B-doped Σ9 (114)[11̄0] symmetric tilt grain boundary in bcc W, 0.85 nm² per solute atom by r2SCAN meta-GGA (remark: only its sign was checked against measurements) => solute-induced change in the work of separation per solute atom in the Rice-Wang model, solute staying where cleavage leaves it (negative = embrittling) 0.51 eV, ΔW_sep (solute at its as-cleaved surface site) 0.10 J/m^2
gas-phase oxygen transfer Ir(C2H4)Cp + N2O → IrO(C2H4)Cp + N2 by r²SCAN-D4//ωB97X-D3(BJ) (remark: the same calculation in ωB97M-V missed its lab check on activation energies; spin-contaminated) => H(TS) − H(separated reactants) at 298 K on the singlet (S = 0) surface 7.0 kJ/mol
W-substitutional Pb in freestanding ML 2H-WS₂ by rev-vdW-DF2 (remark: the same atoms are lower as another defect; a lower bound, as the guest's own compounds aren't counted; not checked against measurements) => formation energy in charge state 0, W-rich conditions, with Pb in equilibrium with fcc Pb 6.80 eV, formation energy in charge state 0, S-rich conditions, with Pb in equilibrium with fcc Pb 4.31 eV
surface dissociation step COOH* + * → CO₂* + H* on Al/Rh-terminated RhAl(110) by r²SCAN+rVV10//rev-vdW-DF2 (remark: the same calculation in rev-vdW-DF2 missed its lab check) => reaction barrier measured from the adsorbed reactant 1.27 eV
the reaction Mo(PF3)5* → Mo(PF3)4* + PF3* on Si-terminated hexagonal MoSi2(10-11) by harmonic transition-state theory on optB88-vdW//rev-vdW-DF2 (remark: the same calculation in rev-vdW-DF2 missed its lab check on barriers) => log10 of the forward rate constant in s⁻¹ at 200 °C 6.0, log10 of the forward rate constant in s⁻¹ at 300 °C 7.3, log10 of the forward rate constant in s⁻¹ at 400 °C 8.3, log10 of the reverse rate constant in s⁻¹ at 300 °C, per site at unit coverages 3.9
the gas-phase reaction Rh(Me-amd)(C2H4)2 → Rh(Me-amd)(C2H4) + C2H4, Me-amd: N,N'-dimethylacetamidinato by ωB97M-V//PBE0-D3(BJ) (remark: not checked against measurements) => BDE at 298 K 148.1 kJ/mol, reaction Gibbs free energy at 298 K and 1 bar 98 kJ/mol, reaction Gibbs free energy at 500 K and 1 bar 64 kJ/mol, reaction Gibbs free energy at 700 K and 1 bar 31 kJ/mol
amorphous In-Ga-Zn-O (In:Ga:Zn = 1:1:2), O atom (bonded to 1 In, 1 Ga and 1 Zn at 1.96 to 2.14 Å), pristine structure from quench run 3 by r2SCAN meta-GGA (remark: such values missed their lab check; a learned potential made the glass) => ¹⁷O NMR quadrupolar coupling parameter C_Q 4.50 MHz, electric field gradient asymmetry parameter 0.27
bare (100)-oriented MgO substrate, etch step NF3(g) → F (on 1 Mg) + NF2 (on 3 Mg and 1 O) (NF3 breaking its N-F bond), simulation box with 1.41 nm² in-plane area by transition-state theory on HSE06-D3(BJ)//r²SCAN+rVV10 (remark: not checked against measurements) => log10 of the rate of passage through the TS in s⁻¹ per free site from the gas-phase reactant at 1 Torr and 25 °C -19.3, log10 of the rate of passage through the TS in s⁻¹ per free site from the gas-phase reactant at 1 Torr and 250 °C -10.0, log10 of the rate of passage through the TS in s⁻¹ per free site from the gas-phase reactant at 1 Torr and 600 °C -4.9, log10 of the rate constant in s⁻¹ for reaction from the adsorbed state at 25 °C -12.4, log10 of the rate constant in s⁻¹ for reaction from the adsorbed state at 250 °C -1.5, log10 of the rate constant in s⁻¹ for reaction from the adsorbed state at 600 °C 4.3